Simulation summary

formula	symmetry	method	bulk modulus [GPa]
Cs2AgIrCl6	Fm-3m	DFT-PBEsol	37